First-principles data

The reaction OH* + tBuCOOH → O2CtBu* + H2O (tBuCOOH = pivalic acid) on amorphous Al2O3 with 7.2 OH per nm² (1.11 nm² cell) was studied in ωB97M-V//r2SCAN+rVV10 (remark: not checked against measurements; one patch of a glass that a learned potential made; other bonds change too; the slab has a lower form), where its reaction energy (from the separated reactants to the separated products) equals -0.30 eV and its desorption energy of the gaseous product equals 1.09 eV.
the reaction C2H4* → CH2CH* + H* on Mo/Si-terminated tetragonal MoSi2(110) was studied in RPBE//rev-vdW-DF2 (remark: not checked against measurements), where its reaction energy (each species adsorbed separately) equals 0.15 eV.
Within rev-vdW-DF2//r2SCAN+rVV10, the reaction Mo(CO)6 → Mo(CO)5* + CO* at a full inhibitor layer of pyrrole (bound by pyrrole → C4H4N* + ½ H2; 4.7 per nm²) on W (110), bare (1.48 nm² cell) (remark: not checked against measurements; the inhibitors move aside, over an unknown barrier) is found to have a reaction energy (from the separated reactants to the adsorbed products) of -0.47 eV.
The reaction Si-N + H2S → Si-SH + H-N of one molecule with one Si-N bond in amorphous SiCN:H dielectric whose H atomic fraction is 39% (represented by Si₃₆N₂₂C₂₈H₅₄) (lowest found in a search over such bonds) was studied in rev-vdW-DF2 on r2SCAN+rVV10 geometries (remark: the same calculation in r2SCAN+rVV10 missed its lab check on reaction energies; the glass is a bond-switching model), where its reaction energy (from the free gas and the empty glass, negative if favourable) equals -1.05 eV.
The reaction O-H* + Ru(tmm)(CO)3 → O-Ru(CO)3(tmm·H)* (Ru(tmm)(CO)3 = tricarbonyl(trimethylenemethane)ruthenium) at a full inhibitor layer of CF3COOH (bound by CF3COOH + OH* → C2O2F3* + H2O; 3.4 per nm²) on amorphous SiO₂ with 4.1 OH/nm² (1.45 nm² cell) was studied in HSE06-D3(BJ)//r2SCAN+rVV10 (remark: not checked against measurements; one patch of a glass that a learned potential made; the slab has a lower form), where its reaction energy (from the separated reactants to the adsorbed products) equals 1.25 eV.
The reaction Si-O + H2 → Si-H + H-O of one molecule with one Si-O bond in organosilicate glass (SiCOH) with two methyl groups to three Si (modelled as Si27C18O45H54) (at one 1.64 Å bond picked as typical, with the attacked Si bonded to 3 O and 1 C, and the leaving O to 2 Si at an angle of 138° to the bond) was studied in r2SCAN+rVV10 (remark: this method missed its lab check on reaction energies; the glass is a bond-switching model), where its reaction energy (from the free gas and the empty glass, negative if favourable) equals 1.17 eV.
Within rev-vdW-DF2, the decomposition of the NH adsorbate to H and N adatoms on copper (111) (remark: not checked against measurements) is found to have a reaction energy (each species adsorbed separately) of 1.24 eV.
Within r2SCAN+rVV10, the reaction O-H* + HfCl4 → O-HfCl3* + HCl at a full inhibitor layer of butylphosphonic acid (bound by BuPO3H2 + OH* → PC4H10O3* + H2O; 3.3 per nm²), less one molecule per cell, on amorphous HfO2 with 6.7 OH per nm² (1.19 nm² cell) (remark: not checked against measurements; one patch of a glass that a learned potential made) is found to have a reaction energy (from the separated reactants to the separated products) of -1.24 eV.